DFT results

[HSE06] Al₅Co₄W (No. 123): spin polarization near E_F = 6.78 %, largest atomic spin magnetic moment = 1.173 μ_B
[PBEsol] Cl₆CuNiRb₂ (No. 164), +2% biaxial strain in the (0001) plane, other dimensions held: spin polarization near E_F = -13.08 %, largest atomic spin magnetic moment = 1.294 μ_B
[PBEsol] Cr₅Fe₃Mn₃Si₅ (No. 160), +3% biaxial strain in the (0001) plane, other dimensions held (remark: doubtful): spin polarization near E_F = -49.19 %, largest atomic spin magnetic moment = 2.406 μ_B, strain energy = 26.94 meV per atom, average in-plane stress (tensile positive) = 12.23 GPa
[vdW-DF-C09] CsF₆Ir (No. 166): spin polarization near E_F = -100 %, largest atomic spin magnetic moment = 1.166 μ_B
[r2SCAN] MnN₂W (No. 194) (remark: doubtful): spin polarization near E_F = -6.60 %, Hill-averaged shear modulus G_H = 124.9 GPa, polycrystalline Young's modulus (Hill) = 324.1 GPa, elastic stiffness coefficient c11 = 537.9 GPa, elastic stiffness coefficient c12 = 169.3 GPa, elastic stiffness coefficient c13 = 109.6 GPa
[PBEsol] Al₅Co₂Ni₂Pt (No. 160) (remark: doubtful): spin polarization near E_F = -16.96 %, largest atomic spin magnetic moment = 0.301 μ_B
[rVV10] IrMnO₄ (No. 26) (remark: doubtful: differences from other cells or methods may come from unequal k-meshes, smearings or other settings): spin polarization near E_F = 34.63 %
[N12] Fe₅Sc₄Zr (No. 123), at 6 GPa (remark: doubtful): spin polarization near E_F = -49.62 %